Simulation summary

Task: estimate the DFT-HSE06 result for ordered In0.2Al0.8Sb (100) [I-4, No. 82] (19.7 Å film) (remark: doubtful: it includes the strain energy of another functional's geometry).
Answer: surface energy σ 0.95 J m⁻²

Task: estimate the DFT-r2SCAN result for MoRu2Al (110) [P4/mmm, No. 123] (8.4 Å film).
Answer: surface energy σ 2.66 J m⁻²

Task: estimate the SevenNet-l3i5 (machine-learned potential) result for the (010) surface of ZnBi2O4 [C2/m] (3.4 Å film).
Answer: surface energy σ 0.29 J m⁻²

Q: What does MACE-MPA-0 (machine-learned potential) give for Sc5SbSe4 (100) [Immm, No. 71] (11.0 Å film)?
A: The surface energy σ is 0.34 J m⁻².

Task: estimate the MS-PBEl result for KInSbH (11-20) [R3m, No. 160] (13.6 Å film) (remark: doubtful: it includes the strain energy of another functional's geometry).
Answer: surface energy σ 0.34 J m⁻²

Task: estimate the r2SCAN+SOC result for Pd2Cu (001) [I4/mmm, No. 139] (11.0 Å film) (remark: doubtful: it includes the strain energy of another functional's geometry).
Answer: surface energy σ 1.69 J m⁻²

Task: estimate the DFT-HSE06 result for VO2 (100) [I4/m, No. 87] (5.0 Å film) (remark: doubtful: it includes the strain energy of another functional's geometry).
Answer: surface energy σ 0.52 J m⁻²

Q: What does HISS give for the (100) surface of Ca3Pd2 [P4/mbm] (15.4 Å film) (remark: doubtful: it includes the strain energy of another functional's geometry)?
A: The surface energy σ is 0.75 J m⁻².

Task: estimate the DFT-HSE06 result for Sc6Sb5Se (010) [C2/m, No. 12] (6.1 Å film) (remark: doubtful: it includes the strain energy of another functional's geometry).
Answer: surface energy σ 1.19 J m⁻²

Q: What does DFT-r2SCAN give for the (10-11) surface of Pd2Ni3 [R-3m] (6.8 Å film)?
A: The surface energy σ is 1.86 J m⁻².

Q: What does DFT-r2SCAN give for YbMgSn (10-10) [P-62m, No. 189] (13.0 Å film)?
A: The surface energy σ is 1.04 J m⁻².

Q: What does PET-MAD-S 1.6 (machine-learned potential) give for La2Se3 (001) [P21/m, No. 11] (8.4 Å film)?
A: The surface energy σ is 0.96 J m⁻².

Task: estimate the N12 result for Ta3Mo2 (110) [I4/mmm, No. 139] (6.8 Å film) (remark: doubtful: it includes the strain energy of another functional's geometry).
Answer: surface energy σ 2.99 J m⁻²

Q: What does r2SCAN+rVV10 give for the (101) surface of BaBe2N2 [I4/mcm] (9.3 Å film) (remark: doubtful: it includes the strain energy of another functional's geometry)?
A: The surface energy σ is 1.16 J m⁻².

Q: What does DFT-PBEsol give for SrSeO3 (100) [P21/m, No. 11] (16.9 Å film)?
A: The surface energy σ is 0.62 J m⁻².

Task: estimate the BEEF-vdW result for Ti6CSb2 (101) [Fm-3m, No. 225] (4.8 Å film) (remark: doubtful: it includes the strain energy of another functional's geometry).
Answer: surface energy σ 1.44 J m⁻²

Task: estimate the DFT-r2SCAN result for the (110) surface of In2SnS [I-42d] (8.8 Å film).
Answer: surface energy σ 0.41 J m⁻²

Task: estimate the DFT-r2SCAN result for the (100) surface of Ga5PAs4 [Imm2] (6.0 Å film).
Answer: surface energy σ 0.80 J m⁻²

Task: estimate the BLYP result for Cs2TeCl4Br2 (100) [I4/mmm, No. 139] (15.1 Å film) (remark: doubtful: it includes the strain energy of another functional's geometry).
Answer: surface energy σ 0.03 J m⁻²

Task: estimate the DFT-PBEsol result for the (001) surface of ZrTiN2 [I41/amd] (10.9 Å film).
Answer: surface energy σ 1.52 J m⁻²

Q: What does MS1 give for the (100) surface of Mg3Hg2Se5 [I-4m2] (8.5 Å film) (remark: doubtful: it includes the strain energy of another functional's geometry)?
A: The surface energy σ is 0.33 J m⁻².

Q: What does rMS-RPBEl give for the (001) surface of CrAl12 [Im-3] (7.5 Å film) (remark: doubtful: it includes the strain energy of another functional's geometry)?
A: The surface energy σ is 1.14 J m⁻².

Q: What does DFT-r2SCAN give for Hf6CN2 (11-20) [P-31m, No. 162] (11.1 Å film)?
A: The surface energy σ is 2.67 J m⁻².

Q: What does DFT-PBEsol give for the (100) surface of Nb2Si [I4/mcm] (9.2 Å film)?
A: The surface energy σ is 3.12 J m⁻².

Q: What does EAM (force field) give for Ag6Cu (11-20) [R-3m, No. 166] (7.1 Å film)?
A: The surface energy σ is 1.02 J m⁻².

Q: What does DFT-HSE06 give for the (100) surface of GaAlSb2 [Pmn21] (8.7 Å film)?
A: The surface energy σ is 0.51 J m⁻².

Task: estimate the DFT-HSE06 result for the (100) surface of BaPt2Ga2 [P4/nmm] (8.9 Å film) (remark: doubtful: it includes the strain energy of another functional's geometry).
Answer: surface energy σ 0.74 J m⁻²

Task: estimate the DFT-PBEsol result for Mg4Pt2Ga3 (100) [C2/m, No. 12] (13.6 Å film).
Answer: surface energy σ 1.00 J m⁻²

Task: estimate the PET-OMAD-S (machine-learned potential) result for the (10-10) surface of Ba2Au6Ge3 [P-62m] (20.5 Å film).
Answer: surface energy σ 0.56 J m⁻²

Task: estimate the DFT (LDA) result for the (110) surface of Mg2PtSn [P4/mmm] (4.4 Å film).
Answer: surface energy σ 1.09 J m⁻²

Task: estimate the MACE-MPA-0 (machine-learned potential) result for Ti4NiAl7 (001) [Immm, No. 71] (18.0 Å film).
Answer: surface energy σ 1.77 J m⁻²

Q: What does DFT (LDA) give for HgSnSe (11-20) [P3m1, No. 156] (8.3 Å film) (remark: doubtful: it includes the strain energy of another functional's geometry)?
A: The surface energy σ is 0.55 J m⁻².